Al₄AsP₃O₁₆ (I4̄, no. 82) | PBEsol | density ρ 2.333 g/cm³ | average distance from each atom to its closest neighbor 1.611 Å | lattice parameter along the a axis 7.117 Å | c-axis lattice parameter 14.95 Å | mean interatomic distance between arsenic and its 4 nearest neighbouring atoms 1.697 Å | mean interatomic distance between phosphorus and its 4 nearest neighbouring atoms 1.545 Å
bcc Au, (111) surface, film 17.8 angstroms in thickness | r2SCAN | work function φ 4.97 eV [observed: Au (Fm-3m): work function 5.3 eV (single crystal, (111) face)]
K₃Ag₆NbP₂S₁₂ (I222, no. 23) | MACE-MPA-0 (machine-learned potential) | heat of formation -0.56 eV per atom
CuSnO2 (P4mm), sheet, 2 layers | PBE+D3(BJ) | work function φ 5.17 eV
V₂CSi (R3̄m, no. 166), (112̄0) surface, film 7.2 angstroms in thickness | PBEsol | work function φ 3.96 eV
HfZr (P6̄m2, no. 187), V(Hf)⁰ defect, 36-atom simulation cell, Zr-rich chemical potentials | PBE | formation energy E_f 2.22 eV
Ti₇NbC₄ (R3m, no. 160) | SevenNet-l3i5 (machine-learned potential) | heat of formation -0.68 eV per atom
Hf₂NbN₃ (P3̄m1, no. 164), W(Nb) defect, 1-in-4 replacement | revPBE | density of electronic states g(E) within roughly 0.4 eV on either side of the Fermi level 0.348 states/eV per atom
Sn₂GeSi₃N₈ (Imm2, no. 44), B(Si) defect (4-fold site), 1-in-6 replacement | PBE | lattice parameter along the a axis 5.825 Å | lattice constant b 6.040 Å | c-axis lattice parameter 8.327 Å | average of the 4 shortest interatomic distances from the doping site 1.872 Å | atomic volume change ΔΩ/Ω_0 0.351 %
SnGe₃Se₂Te₂ (R3m, no. 160) | vdW-DF-cx | calculated largest gap near E_F 0.543 eV | calculated E_LUMO − E_HOMO 0.543 eV
ScAlN₂ (P3m1, no. 156), (112̄0) surface, film 6.7 angstroms in thickness | LDA | calculated lowest direct band-gap energy E_dir 2.359 eV
In₃Al₂P₃As₂ (Cm, no. 8), (010) surface, film 4.1 angstroms in thickness | PBE | electron affinity 3.49 eV
GaAl₃PAs₃ (Pm, no. 6), V(As)⁰ defect (next to 3 Al and 1 Ga), calculated in a cell of 32 atoms | r2SCAN | net spin magnetization integrated over the cell 1 Bohr magnetons | largest local magnetic moment (spin contribution) 0.117 Bohr magnetons
HfTi₂SnO₈ (P3m1, no. 156) | PBEsol (remark: doubtful: the cell and its end members may not have kept one structure) | mixing enthalpy with respect to P3m1 HfTi₃O₈ and P3m1 HfSn₃O₈ -15.24 meV/atom
Mg2CdZnS4 (P3m1), (11-20) surface, 4.0 Å film | RPBE | IP 6.22 eV
SrCu2O3 (Pmmn), La substituting for Sr, 1 in 8 | PBE | substitution energy -1.75 eV